* NbMo2CrN4 (P2/m): PBEsol net magnetic moment μ 0.04 Bohr magnetons per atom
* Ga₂Al₂As₃Bi (Pm), -0.5% uniaxial strain along [100]: PBE+D3(BJ) mean atomic volume 24.9 Å³ per atom
* Ni2Cu3Al3 (P-6m2): PBEsol density of states within about 0.2 eV of the Fermi energy 0.491 states/eV per atom
* YPd₃Ge (P4mm), +1% biaxial strain in the (001) plane: PBEsol density of states within about 0.2 eV of the Fermi energy 0.543 states/eV per atom, E_strain 1.581 meV/atom, mean in-plane stress σ_∥ (positive = tensile) 1.361 GPa
* RuPdSi₄ (P4/mmm): PBE ρ 5.633 g/cm^3, average distance from each atom to its closest neighbor 2.462 angstrom, lattice parameter a 4.047 angstrom, c 5.758 angstrom, average distance from the Pd site to its 8 nearest neighbors 2.516 angstrom
* Mg₂Cu₅ (I4/mmm), +3% biaxial strain in the (001) plane: PET-MAD-S 1.6 (machine-learned potential) E_strain 6.014 meV/atom, mean in-plane stress σ_∥ (positive = tensile) 2.491 GPa
* HfWO₅ (Pm): r2SCAN formation enthalpy -2.85 eV/atom
* Y₃NbO₇ (Cmmm): r2SCAN mean atomic volume 13.4 Å³ per atom